compound; symmetry; method; shear modulus [GPa]; Young's modulus [GPa]
cation-ordered wurtzite Zn3WN4; -; r2SCAN+rVV10; 65; 174
Co25Ni4; #217; DFT (r2SCAN); 63; 171
SrAlTaO5; #15; DFT (r2SCAN); 64; 164
GeCl2F2; #15; r2SCAN+rVV10; 3; 8
Sc2CuSe; Cmcm; r2SCAN+rVV10; 48; 122
sodium yttrium oxide (NaYO2); #166; DFT (r2SCAN); 58; 144
Hf4C3O; #65; r2SCAN+rVV10; 183; 439
Sr8Y3Cu8FeNb4O32; #44; r2SCAN+U; 62; 162
CeMnSi; #129; DFT (r2SCAN); 48; 115
MgIn2N2; #194; r2SCAN+rVV10; 66; 167
Li2IrIn; #216; DFT-PBEsol; 30; 81
Sc5Ni4Si6; #71; DFT (r2SCAN); 85; 211
CuScS2; #156; DFT-PBEsol; 41; 108
tetragonal diplatinum silicide; -; DFT (r2SCAN); 75; 203
breathing pyrochlore CuGaCr4S8; -; DFT (r2SCAN); 48; 124
CuCdGaS3; #8; r2SCAN+rVV10; 27; 72
BaCa2Zn2; #65; DFT (r2SCAN); 11; 29
HfMoN; #129; DFT (r2SCAN); 157; 394
Th2Al3Si4; #64; DFT (r2SCAN); 48; 123
GaZr3N4; #221; r2SCAN+rVV10; 123; 316
Cu2BeSnTe4; I-42m; DFT (r2SCAN); 27; 69
LaTaN3; #8; DFT (r2SCAN); 65; 169
YZr2Pd9; #123; DFT (r2SCAN); 81; 209
MoRu4Al3; #123; DFT (r2SCAN); 124; 319